Within LAK on r2SCAN geometries, an In atom (bonded to 5 O; 3.44 Å from the defect) at an O vacancy holding one H (charge +1; as H on metal; the missing O was bonded to 3 In and 1 Ga; nearest metals Ga at 1.8 Å, In at 2.2 Å, In at 2.5 Å, In at 2.8 Å and In at 3.6 Å) in amorphous phase of In-Ga-Zn-O with 10:1:1 cation stoichiometry (remark: such values missed their lab check, which had only other elements; a learned potential made the glass; the structure isn't a minimum in HSE06) is found to have a C_Q(¹¹⁵In) of 167 MHz.

An In atom (bonded to 5 O; to 6 O without the defect; 2.56 Å from the defect) at an O vacancy with one H 2.7 Å away (charge -1; as H on metal; the missing O was bonded to 4 In; the metals nearest to the vacant site are In at 1.9 Å, In at 2.3 Å, In at 2.6 Å, In at 2.7 Å and In at 2.8 Å) in amorphous phase of In-Ga-Zn-O with 3:1:1 cation stoichiometry was studied in HSE06 on r2SCAN geometries (remark: such values missed their lab check, which had only other elements; a learned potential made the glass; it may ionize in a larger cell; metals trap two of the electrons, and in HSE06 such forms are almost never as stable as charge +1), where its C_Q(¹¹⁵In) equals -289 MHz.

Within r2SCAN, an In atom (bonded to 5 O; to 6 O without the defect; 3.69 Å from the defect) at interstitial H (charge -1; as H on metal; nearest metals In at 1.7 Å, In at 1.8 Å, In at 2.7 Å, Zn at 3.4 Å and Zn at 3.6 Å) in indium zinc oxide (amorphous, 5 In per 1 Zn) (remark: such values missed their lab check, which had only other elements; a learned potential made the glass; usually not the lowest form at this charge) is found to have a C_Q(¹¹⁵In) of 304 MHz and a quadrupolar asymmetry parameter η$_Q$ of 0.33.

Within LAK on r2SCAN geometries, an In atom (bonded to 6 O; 3.75 Å from the defect) at an O vacancy (charge +2; the missing O was bonded to 3 In; nearest metals In at 2.3 Å, In at 2.7 Å, In at 2.8 Å, Zn at 2.9 Å and Zn at 3.0 Å) in indium zinc oxide (amorphous, 2 In per 1 Zn) (remark: such values missed their lab check, which had only other elements; a learned potential made the glass; includes a lasting rearrangement of the glass) is found to have a C_Q(¹¹⁵In) of 153 MHz.

An In atom (with a share of the trapped electrons; neighbours O at 2.12, 2.13, 2.15 and 2.16 Å; nearest metal In at 2.84 Å; 2.08 Å from the defect) at an O vacancy (charge 0; the missing O was bonded to 3 In; nearest metals In at 1.4 Å, In at 2.1 Å, In at 2.2 Å, Ga at 3.1 Å and Zn at 3.3 Å) in amorphous In-Ga-Zn oxide (In:Ga:Zn = 2:3:1) was studied in LAK on r2SCAN geometries (remark: such values missed their lab check, which had only other elements; a learned potential made the glass), where its C_Q(¹¹⁵In) equals -160 MHz and its quadrupolar asymmetry parameter η$_Q$ equals 0.82.

An In atom (bonded to 5 O; 3.50 Å from the defect) at interstitial H (charge -1; as a hydroxyl; nearest metals Ga at 2.5 Å, In at 2.7 Å, In at 2.8 Å, In at 3.0 Å and In at 3.1 Å) in amorphous In-Ga oxide (In:Ga = 2:1) was studied in LAK on r2SCAN geometries (remark: such values missed their lab check, which had only other elements; a learned potential made the glass; it may ionize in a larger cell; metals trap two of the electrons, and in HSE06 such forms are almost never as stable as charge +1; includes a lasting rearrangement of the glass), where its C_Q(¹¹⁵In) equals -244 MHz.

An In atom (bonded to 5 O; 3.35 Å from the defect) at interstitial H (charge -1; as H on metal; nearest metals In at 1.9 Å, In at 2.0 Å, In at 2.8 Å, In at 3.3 Å and In at 3.6 Å) in glassy In$_2$O$_3$ was studied in LAK on r2SCAN geometries (remark: such values missed their lab check, which had only other elements; a learned potential made the glass; usually not the lowest form at this charge), where its C_Q(¹¹⁵In) equals -253 MHz.

An In atom (bonded to 5 O at 2.02 to 2.31 Å) in amorphous phase of In-Ga-Zn-O with 2:1:3 cation stoichiometry (defect-free, quenched sample 7) was studied in r2SCAN (remark: such values missed their lab check, which had only other elements; a learned potential made the glass), where its C_Q(¹¹⁵In) equals -302 MHz and its quadrupolar asymmetry parameter η$_Q$ equals 0.18.

An In atom (bonded to 4 O and 1 H; to 5 O without the defect; 2.09 Å from the defect) at an O vacancy holding one H (charge +1; as H on metal; the missing O was bonded to 2 In and 2 Zn; nearest metals Zn at 2.0 Å, In at 2.1 Å, In at 2.1 Å, Ga at 3.7 Å and Ga at 3.7 Å) in amorphous phase of In-Ga-Zn-O with 5:1:6 cation stoichiometry was studied in HSE06 on r2SCAN geometries (remark: such values missed their lab check, which had only other elements; a learned potential made the glass; includes a lasting rearrangement of the glass), where its C_Q(¹¹⁵In) equals -181 MHz.

Within r2SCAN, an In atom (bonded to 6 O; 3.44 Å from the defect) at an O vacancy with one H 3.0 Å away (charge +1; as H on metal; the missing O was bonded to 2 In and 2 Ga; the metals nearest to the vacant site are In at 2.2 Å, Ga at 2.4 Å, Ga at 2.4 Å, In at 2.8 Å and Ga at 3.4 Å) in indium gallium oxide (amorphous, 1 In per 1 Ga) (remark: such values missed their lab check, which had only other elements; a learned potential made the glass) is found to have a C_Q(¹¹⁵In) of 182 MHz and a quadrupolar asymmetry parameter η$_Q$ of 0.61.

An In atom (bonded to 7 O; 2.95 Å from the defect) at interstitial H (charge -1; as H on metal; nearest metals Zn at 1.6 Å, In at 1.9 Å, Ga at 2.8 Å, In at 2.9 Å and Ga at 3.0 Å) in amorphous phase of In-Ga-Zn-O with 4:1:1 cation stoichiometry was studied in r2SCAN (remark: such values missed their lab check, which had only other elements; a learned potential made the glass; usually not the lowest form at this charge; includes a lasting rearrangement of the glass), where its C_Q(¹¹⁵In) equals 236 MHz and its quadrupolar asymmetry parameter η$_Q$ equals 0.86.

Within r2SCAN, an In atom (bonded to 6 O at 2.06 to 2.36 Å) in indium gallium oxide (amorphous, 1 In per 2 Ga) (defect-free, quenched sample 3) (remark: such values missed their lab check, which had only other elements; a learned potential made the glass) is found to have a C_Q(¹¹⁵In) of -287 MHz and a quadrupolar asymmetry parameter η$_Q$ of 0.88.